Calculated properties

r²SCAN+rVV10 gives CuYTeSe(011) in P2$_{1}$/c, #14 a specific surface energy of 0.7 J m⁻².
DFT (r2SCAN) predicts that the (100) surface of Y5Al3C4 in P4/mbm has a specific surface energy of 1.6 J m⁻².
DFT (r2SCAN) predicts that Ga$_{2}$Pd$_{2}$Sr(111) in P4/nmm, #129 has a specific surface energy of 1.0 J m⁻².
DFT (r2SCAN) predicts that the (100) surface of dibarium trisilicate (Ba$_{2}$Si$_{3}$O$_{8}$) in P2$_{1}$, #4 has a specific surface energy of 0.8 J m⁻².
r²SCAN+rVV10 predicts that In$_{2}$Cu$_{2}$TeS$_{3}$(11-1) in C2, #5 has a specific surface energy of 0.6 J m⁻².
r²SCAN+rVV10 gives the (02-21) surface of Ir3Te8 in R-3 a specific surface energy of 0.8 J m⁻².
DFT (r2SCAN) predicts that Lu$_{4}$Ba$_{3}$O$_{9}$(02-27) in R32, #155 has a specific surface energy of 1.1 J m⁻².
DFT (r2SCAN) predicts that Sn$_{2}$CuAs$_{3}$(100) in Cc, #9 has a specific surface energy of 0.7 J m⁻².
r²SCAN+rVV10 predicts that zinc-blende gallium antimonide(331) in F-43m, #216 (remark: may be polar) has a specific surface energy of 0.8 J m⁻².
DFT (r2SCAN) gives Sr$_{16}$GeSi$_{7}$O$_{32}$(111) in P1, #1 a specific surface energy of 0.9 J m⁻².
DFT (r2SCAN) gives BeZr$_{2}$Si(111) in Amm2, #38 a specific surface energy of 2.0 J m⁻².
DFT (r2SCAN) gives defect chalcopyrite Al$_{2}$CdTe$_{4}$(101) in I-4, #82 a specific surface energy of 0.5 J m⁻².
DFT (r2SCAN) predicts that the (10-11) surface of LuSiB in P-6m2 has a specific surface energy of 1.5 J m⁻².
r²SCAN+rVV10 gives ZnMg$_{2}$P$_{2}$(0001) in P3m1, #156 a specific surface energy of 0.8 J m⁻².
r²SCAN+rVV10 gives the (201) surface of michenerite (PdBiTe) a specific surface energy of 0.7 J m⁻².
r²SCAN+D4 predicts that the (11-26) surface of bismuth diselenide (BiSe$_{2}$) in R-3m, #166 has a specific surface energy of 0.1 J m⁻².
r²SCAN+rVV10 predicts that rock-salt gallium(II) telluride(110) in Fm-3m, #225 has a specific surface energy of 0.5 J m⁻².
r²SCAN+rVV10 predicts that Ga$_{6}$S$_{7}$(10-2) in P2$_{1}$/m, #11 (remark: perhaps lowered by a distortion) has a specific surface energy of 0.4 J m⁻².
DFT (r2SCAN) predicts that PtCeSi(101) in I4$_{1}$md, #109 has a specific surface energy of 1.4 J m⁻².
DFT (r2SCAN) predicts that Y$_{2}$CaO$_{4}$(100) in Pnma, #62 has a specific surface energy of 1.1 J m⁻².
DFT (r2SCAN) gives the (11-26) surface of Nb6Cu7 in R-3m a specific surface energy of 2.2 J m⁻².
DFT (r2SCAN) predicts that Ti$_{3}$Si(120) in P4$_{2}$/n, #86 has a specific surface energy of 2.0 J m⁻².
DFT (r2SCAN) predicts that the (112) surface of PrFe2GeC in Cmcm has a specific surface energy of 1.4 J m⁻².
r²SCAN+rVV10 gives the (101) tetragonal Tm₂PbTe surface in I4₁/amd a specific surface energy of 0.9 J m⁻².